DFT results

1. Ga6P7H3 [P1]: DFT-r2SCAN formation energy -0.37 eV/atom
2. Ca2Ir2Si [C2/c, no. 15]: DFT-r2SCAN formation energy -0.81 eV/atom
3. FePd2Cd [I4/mmm, no. 139]: DFT-r2SCAN formation energy -0.21 eV/atom
4. Mg2SnS4 [I-42m, no. 121]: DFT-r2SCAN formation energy -1.11 eV/atom
5. Th3P2 [I4_1/amd, no. 141]: DFT-r2SCAN formation energy -1.21 eV/atom
6. Ti2Ni5Pt [I4/mmm, no. 139]: DFT-PBE formation energy -0.55 eV/atom
7. RuIr3B4 [P6_3/mmc, no. 194]: DFT-r2SCAN formation energy -0.23 eV/atom
8. K2AlF5 [P4/mmm]: DFT-r2SCAN formation energy -3.54 eV/atom